## Ag₃TaS₄ (space group P-43m, cubic), mobile holes (h⁺)
HSE06+SOC results
Seebeck coefficient (1e+18 cm⁻³ doping, 300 K): 550 uV/K
Seebeck coefficient (1e+19 cm⁻³ doping, 300 K): 358 uV/K
Seebeck coefficient (1e+20 cm⁻³ doping, 300 K): 198 uV/K
Seebeck coefficient (1e+21 cm⁻³ doping, 300 K): 74 uV/K

## CdSnAsP (space group Cc, monoclinic), mobile holes (h⁺)
HSE06+SOC results
Seebeck coefficient (1e+18 cm⁻³ doping, 300 K): 389 uV/K
Seebeck coefficient (1e+19 cm⁻³ doping, 300 K): 221 uV/K
Seebeck coefficient (1e+20 cm⁻³ doping, 300 K): 112 uV/K
Seebeck coefficient (1e+21 cm⁻³ doping, 300 K): 41 uV/K